DFT results

compound; space group; system; theory; remark; substitution energy [eV]
monoclinic NaC2O2; P2_1/c; K incorporated on the Na sublattice, 1 in 8; HSE06; doubtful: it includes the strain energy of another functional's geometry; 0.0
HfVGa; I4/mmm; Mn substituting for V, 1 in 10; r2SCAN; -; 0.5
rhombohedral Ga4P3As; R3m; Si incorporated on the Ga sublattice (site 6 of 8), 1 in 24; mBEEF; doubtful: it includes the strain energy of another functional's geometry; 1.8
moncheite (PtTe2); -; Al incorporated on the Pt sublattice, 1 in 9; HSE06; doubtful: it includes the strain energy of another functional's geometry; 0.2